Computed values

## a-InGaZnO₄ with a surface OH coverage of 6.9 per nm², reaction O-H* + Ru(PhEt)(Et-chd) → O-Ru(Et-chd)(PhEt·H)* (Ru(PhEt)(Et-chd) = (1-ethyl-1,4-cyclohexadiene)(ethylbenzene)ruthenium), surface cell area 1.16 nm²
rev-vdW-DF2//r2SCAN+rVV10 results
remark: not checked against measurements; one patch of a glass that a learned potential made; the slab has a lower form
reaction energy (from the separated reactants to the adsorbed products): -0.34 eV